{"formula": "monoclinic In3Al2N3P2 (010) surface", "sg": "Cm, no. 8", "case": "5.4 Å slab", "xc": "PBEsol", "surface formation energy [J/m^2]": 1.06}
{"formula": "HfCoAl", "sg": "P-62m", "case": "(10-10) surface, 5.9 Å film", "xc": "SCAN+rVV10", "remark": "doubtful: it includes the strain energy of another functional's geometry", "surface formation energy [J/m^2]": 2.57}
{"formula": "rhombohedral Eu2PI (11-20) surface", "sg": "R-3m, no. 166", "case": "6.4 Å slab", "xc": "HSE06", "remark": "doubtful: it includes the strain energy of another functional's geometry", "surface formation energy [J/m^2]": 0.70}
{"formula": "monoclinic AlNbO4 (110) surface", "case": "10.7 Å slab", "xc": "SCAN", "remark": "doubtful: it includes the strain energy of another functional's geometry", "surface formation energy [J/m^2]": 0.99}
{"formula": "tetragonal NiZrGeAs (100) surface", "sg": "P4/nmm, no. 129", "case": "3.7 Å slab", "xc": "MACE-MPA-0 (machine-learned potential)", "surface formation energy [J/m^2]": 1.19}
{"formula": "trigonal La3Bi2Te (11-20) surface", "sg": "P-3m1, no. 164", "case": "6.9 Å slab", "xc": "r2SCAN", "surface formation energy [J/m^2]": 0.92}
{"formula": "orthorhombic Pt6Cu5Sb (001) surface", "sg": "Immm, no. 71", "case": "11.9 Å slab", "xc": "PET-OMat-S (machine-learned potential)", "surface formation energy [J/m^2]": 1.83}
{"formula": "tetragonal ordered NiGa0.8Al0.2 (110) surface", "sg": "P4/mmm, no. 123", "case": "8.2 Å slab", "xc": "SevenNet-0 (machine-learned potential)", "surface formation energy [J/m^2]": 0.93}
{"formula": "Pb5S3SeTe", "sg": "Imm2", "case": "(100) surface, 8.5 Å film", "xc": "MACE-MPA-0 (machine-learned potential)", "surface formation energy [J/m^2]": 0.20}
{"formula": "trigonal CeTi2O6 (11-20) surface", "sg": "P-31m, no. 162", "case": "10.1 Å slab", "xc": "SevenNet-l3i5 (machine-learned potential)", "surface formation energy [J/m^2]": 0.85}
{"formula": "monoclinic Pd7Au3 (100) surface", "sg": "C2/m, no. 12", "case": "14.0 Å slab", "xc": "r2SCAN", "surface formation energy [J/m^2]": 1.58}
{"formula": "monoclinic RuRh2Co2Al5 (010) surface", "sg": "Cm, no. 8", "case": "8.2 Å slab", "xc": "PBEsol", "surface formation energy [J/m^2]": 2.46}
{"formula": "hexagonal Ca3Pt2In3 (10-10) surface", "sg": "P-62m, no. 189", "case": "12.7 Å slab", "xc": "r2SCAN+SOC", "surface formation energy [J/m^2]": 0.92}
{"formula": "tetragonal Sc5GeTe4 (100) surface", "sg": "I4/m, no. 87", "case": "13.7 Å slab", "xc": "HSE03", "remark": "doubtful: it includes the strain energy of another functional's geometry", "surface formation energy [J/m^2]": 0.81}
{"formula": "tetragonal SrPdAl3 (100) surface", "sg": "I4mm, no. 107", "case": "13.0 Å slab", "xc": "PBEsol", "surface formation energy [J/m^2]": 1.14}
{"formula": "orthorhombic LaYIrGa (010) surface", "sg": "Amm2, no. 38", "case": "8.3 Å slab", "xc": "PET-OMat-S (machine-learned potential)", "surface formation energy [J/m^2]": 0.73}
{"formula": "MoIr", "sg": "P4/mmm", "case": "(101) surface, 8.9 Å film", "xc": "HISS+SOC", "remark": "doubtful: it includes the strain energy of another functional's geometry", "surface formation energy [J/m^2]": 3.05}
{"formula": "orthorhombic Ti3CN2 (010) surface", "sg": "Cmcm, no. 63", "case": "12.7 Å slab", "xc": "HSE06", "remark": "doubtful: it includes the strain energy of another functional's geometry", "surface formation energy [J/m^2]": 1.64}
{"formula": "La4GaSb", "sg": "C2/c", "case": "(100) surface, 8.2 Å film", "xc": "r2SCAN", "surface formation energy [J/m^2]": 1.01}
{"formula": "monoclinic Cs2SnZn2Te4 (010) surface", "sg": "C2/m, no. 12", "case": "4.5 Å slab", "xc": "PET-MAD-S 1.6 (machine-learned potential)", "surface formation energy [J/m^2]": 0.22}
{"formula": "tetragonal Co2PdAl3 (110) surface", "sg": "P4/mmm, no. 123", "case": "5.9 Å slab", "xc": "GAM", "remark": "doubtful: it includes the strain energy of another functional's geometry", "surface formation energy [J/m^2]": 2.35}
{"formula": "tetragonal TiPtAu (001) surface", "sg": "P4/nmm, no. 129", "case": "8.5 Å slab", "xc": "AM05", "remark": "doubtful: it includes the strain energy of another functional's geometry", "surface formation energy [J/m^2]": 2.04}
{"formula": "hexagonal Ag5Al (10-10) surface", "sg": "P-62m, no. 189", "case": "8.6 Å slab", "xc": "PBEsol", "surface formation energy [J/m^2]": 1.20}
{"formula": "triclinic Cd2CuP2O8 (001) surface", "sg": "P-1, no. 2", "case": "19.5 Å slab", "xc": "r2SCAN", "surface formation energy [J/m^2]": 0.45}
{"formula": "tetragonal MoCo2Al (110) surface", "sg": "P4/mmm, no. 123", "case": "3.8 Å slab", "xc": "MS1", "remark": "doubtful: it includes the strain energy of another functional's geometry", "surface formation energy [J/m^2]": 2.88}
{"formula": "rhombohedral Ga4AlN2P3 (11-20) surface", "sg": "R3m, no. 160", "case": "5.4 Å slab", "xc": "HSE06", "remark": "doubtful: it includes the strain energy of another functional's geometry", "surface formation energy [J/m^2]": 0.71}
{"formula": "rhombohedral NaHS (11-20) surface", "sg": "R3m, no. 160", "case": "15.5 Å slab", "xc": "HSE06", "surface formation energy [J/m^2]": 0.24}
{"formula": "tetragonal ordered GaP0.2As0.8 (100) surface", "sg": "I-4m2, no. 119", "case": "4.0 Å slab", "xc": "SevenNet-l3i5 (machine-learned potential)", "surface formation energy [J/m^2]": 0.48}
{"formula": "monoclinic Bi2AsS2 (010) surface", "sg": "C2/m, no. 12", "case": "6.1 Å slab", "xc": "r2SCAN", "surface formation energy [J/m^2]": 0.57}
{"formula": "monoclinic La5Ir2Zn5 (100) surface", "sg": "C2/m, no. 12", "case": "5.7 Å slab", "xc": "BLYP", "remark": "doubtful: it includes the strain energy of another functional's geometry", "surface formation energy [J/m^2]": 0.89}
{"formula": "cubic TaO (110) surface", "sg": "Pm-3m, no. 221", "case": "6.9 Å slab", "xc": "HSE06", "remark": "doubtful: it includes the strain energy of another functional's geometry", "surface formation energy [J/m^2]": 2.99}
{"formula": "C54 TiGe2 (010) surface", "case": "4.3 Å slab", "xc": "r2SCAN", "surface formation energy [J/m^2]": 1.41}